Computed values

With PBEsol0, we obtain for trigonal BaSrAg2Sb2 in P-3m1 a calculated widest gap near the Fermi level of 1.075 eV and a calculated gap between filled and empty levels of 1.075 eV. Calculations on a (100) film of SrRhZn (about 9 Å thick (on the ordered crystal's own axes), with Ru for the outermost Rh) with HSE12s yield a net magnetic moment of 0.3 μB/atom. Calculations on Br substituting for Cl (site 2 of 2) in Rb4AuICl2 in P2/m (1 in 8) with HSE06 yield a lattice constant a of 8.527 Å, a lattice constant b of 4.920 Å, a lattice constant c of 8.640 Å, a mean distance from the doped site to its 6 nearest neighbours of 3.491 Å and a change in volume per atom of 0.825 %. Calculations on CoPt2 in P-62m with LDA yield a net magnetic moment of 0.9 μB/atom. With r²SCAN+rVV10, we obtain for the V_Rb[0] defect in cubic RbKMnF6 in F-43m (36-atom supercell) a net spin moment of the cell of 11 μB and a largest spin moment on one atom of 2.393 μB. With PBEsol+SOC, we obtain for the (101) surface of tetragonal PrFe2Si2 in I4/mmm (3.6 Å slab) a net magnetic moment of 0.1 μB/atom. Calculations on orthorhombic ordered Hf0.25Zr0.75Bi in Pmmn with HSE06 yield a density of states within about 0.4 eV of the Fermi level of 0.476 states/eV per atom. With r²SCAN+SOC, we obtain for the Nb_Ti[0] defect in rhombohedral TiNb2Ru4Al in R-3m (32-atom supercell, referenced to the pure elements) (remark: doubtful: it includes the strain energy of another functional's geometry) a formation energy of 1.4 eV. Calculations on the Cl_Se defect (site 2 of 2) in a sheet of Mo4S5Se2Te (1-in-8 replacement) with MACE-MPA-0 (machine-learned potential) yield a substitution energy of 0.1 eV. Calculations on spinel CdAl2O4 in Fd-3m with MACE-MPA-0 (machine-learned potential) yield a shear modulus (Hill average) of 64.20 GPa, a Young's modulus (Hill average) of 170.7 GPa, an elastic constant C11 of 206.1 GPa, an elastic constant C12 of 146.4 GPa, an elastic constant C44 of 106.5 GPa and a Poisson's ratio (Hill average) of 0.329. With r2SCAN, we obtain for orthorhombic ordered Ga0.5Al0.5N in Pna21 a calculated smallest direct gap of 3.586 eV. With LDA (VWN), we obtain for the (10-10) surface of MgIn6Sn2 in P-3m1 (9.0 Å film) (remark: doubtful: it includes the strain energy of another functional's geometry) a surface energy of 0.4 J/m2. With r2SCAN, we obtain for the V_Ir[0] defect in cubic IrPTe in P213 (24-atom supercell) a mean outward shift of the defect site's first shell of neighbours of 0.041 Å and a largest shift of a host atom of 0.191 Å. Calculations on the (100) surface of tetragonal SrPdAl3 in I4mm (10.8 Å slab) with r²SCAN+rVV10 yield a surface energy of 1.2 J/m2. Calculations on monoclinic silica (SiO2) in P21 with PBEsol yield a calculated widest gap near the Fermi level of 5.586 eV and a calculated gap between filled and empty levels of 5.586 eV. Experimentally, SiO2 (phase not stated) has a band gap of 8.8 eV (approximate value). Calculations on the V_Ga[0] defect in tetragonal Au5AgGa2 in I4/mcm (32-atom supercell, referenced to the pure elements) with r2SCAN yield a formation energy of 0.0 eV. With DSH, we obtain for a neutral Se vacancy (next to 1 Cd, 1 Mg and 2 Zn) in MgCdZnSe3 in Cm (36-atom cell) a calculated widest gap near the Fermi level of 3.092 eV and a calculated gap between filled and empty levels of 3.092 eV. Calculations on the (100) surface of orthorhombic NbWMo4 in Cmm2 (9.5 Å slab) with r2SCAN yield a density of states within about 0.2 eV of the Fermi level of 0.791 states/eV per atom. With r2SCAN, we obtain for the V_O[0] defect in cubic La6In2NO in Fm-3m (40-atom supercell) a density of states within about 0.4 eV of the Fermi level of 0.614 states/eV per atom. With rev-vdW-DF2, we obtain for the (11-20) surface of rhombohedral CaHgBr2 in R-3m (10.4 Å slab) (remark: doubtful: the result may owe much to the strain of another method's geometry) an electron affinity of 2.7 eV. Calculations on cubic Hf2Rh6C in Fm-3m with r2SCAN yield a lattice constant a of 7.972 Å. With BEEF-vdW, we obtain for famatinite Cu3SbS4 a density of states within about 0.4 eV of the Fermi level of 0.376 states/eV per atom. Calculations on Hf4SSe5Te2 in P3m1 with SCAN yield a density of states within about 0.4 eV of the Fermi level of 0.187 states/eV per atom. With r2SCAN, we obtain for hexagonal Ti4GaSiC2 in P-6m2 a lattice constant a of 3.065 Å and a lattice constant c of 13.04 Å. Calculations on the P_Te defect in orthorhombic ordered ZnS0.75Te0.25 in Amm2 (1-in-4 replacement) with SevenNet-l3i5 (machine-learned potential) yield a substitution energy of 0.4 eV. Calculations on LiY in Cmmm with PET-OMat-S (machine-learned potential) (remark: doubtful: the cell and its end members may not have kept one structure) yield an energy of mixing from Li and Y in the P63/mmc structure of 133.3 meV/atom. With r2SCAN, we obtain for the P_As defect (next to 3 Al and 1 In) in monoclinic In2Al2AsSb3 in Cm (1-in-6 replacement) a lattice constant a of 7.630 Å, a lattice constant b of 4.406 Å, a lattice constant c of 29.06 Å, a mean distance from the doped site to its 4 nearest neighbours of 2.563 Å and a change in volume per atom of -0.392 %. Calculations on the (11-20) surface of trigonal Ba2MgSn6 in P-3m1 (10.4 Å slab) with PBEsol yield a density of states within about 0.2 eV of the Fermi level of 0.468 states/eV per atom. Calculations on the (001) surface of VSnS4 in P21/c (12.4 Å film) with PBEsol+DMFT yield a largest lasting moment of a d shell in the paramagnet of 2.035 μB and a largest instantaneous moment of a d shell of 2.490 μB. Calculations on the O_i[0] defect in trigonal CsTiO6I in P312 (27-atom supercell, referenced to the pure elements) with PBEsol yield a formation energy of 0.7 eV. Calculations on the (110) surface of orthorhombic TaWN2 in Cmc21 (8.1 Å slab) with PET-OMAD-S (machine-learned potential) yield a surface energy of 2.5 J/m2. With r²SCAN+SOC, we obtain for hexagonal scandium monotelluride (ScTe) in P63/mmc a density of states within about 0.4 eV of the Fermi level of 0.658 states/eV per atom.